Calculated properties

r2SCAN+D3(BJ) gives Al4Te2SeS (R3m) an elastic tensor component C13 of 9.67 GPa, an elastic tensor component C33 of 30.04 GPa, an elastic tensor component C44 of 8.87 GPa and a νH of 0.241.

PBEsol gives Y8Fe2InGa5 (I4/mmm) an elastic tensor component C13 of 58.83 GPa, an elastic tensor component C33 of 88.95 GPa, an elastic tensor component C44 of 44.25 GPa, a largest single-site spin moment (m_max) of 1.747 μ_B, a νH of 0.290 and a speed of sound (longitudinal, polycrystalline) of 4.342 km/s.

PBEsol gives MgCdZnS3 (P6_3mc) an elastic tensor component C13 of 45.11 GPa, an elastic tensor component C33 of 111.3 GPa, an elastic tensor component C44 of 17.35 GPa, a νH of 0.354, a speed of sound (longitudinal, polycrystalline) of 4.967 km/s and a transverse sound velocity vt of the polycrystalline aggregate of 2.361 km/s.

r2SCAN gives TiRu3 (I4/mmm) (in the TiAl3 lattice) an elastic tensor component C13 of 97.23 GPa, an elastic tensor component C33 of 210.6 GPa, an elastic tensor component C44 of 84.00 GPa and a νH of 0.328.